First-principles data

Ti₃Ga in Pm-3n, cubic | DFT (PBE) | density 5.42 g/cm³ | energy above competing phases 9 meV/atom | cohesive energy 4.93 eV/atom | states at Fermi level 1.24 per eV per atom
Pd(NO3)2 in P21/c | r2SCAN+rVV10 | net moment 0.00 μB per atom
Na₄HgSb₂ in R-3m, rhombohedral | DFT (r2SCAN) | electronic permittivity by r2SCAN 6.30
Sr2BN2(N3) in P2/m | DFT (r2SCAN) | calculated least direct gap 0.96 eV
LiTlMnF6 in P312 | r2SCAN+U | volume 12.7 Å³ per atom
Mn₂Pt₅Zn in P4/mmm, tetragonal, transition: Néel | PBE linear response, Monte Carlo | Néel temperature by linear response 568 K
Ni₂Mn₃O₈ in P-1, triclinic | r2SCAN+U | largest atomic moment 2.56 μB | magnetisation 0.46 T | lead of parallel spins over the best other order -48 meV per magnetic atom
Na₃Cr₄O₈ in R3m, rhombohedral | DFT (PBE) | density 4.22 g/cm³ | energy above competing phases 68 meV/atom | cohesive energy 4.84 eV/atom
CCl₄ in I-42m, tetragonal | PBE+D3 | net moment 0.00 μB per atom
ZrTi₂O in Cmmm, orthorhombic | DFT (r2SCAN) | shear modulus 97 GPa | Young's modulus 241 GPa
K₃Cr₄F₁₂ in Pmm2, orthorhombic | r2SCAN+U | energy of formation -2.92 eV per atom
YPt4Al4 in P63/mmc | DFT (PBEsol) | volume 17.0 Å³ per atom